rhombohedral antimony tritelluride (space group R-3m), Au-on-Sb substitution; HSE06 (remark: this charge state isn't settled); distance from the Au atom to its nearest neighbour, Te (charge -2) 2.67 Å; displacement of the Au atom from the lattice site (charge -2) 1.25 Å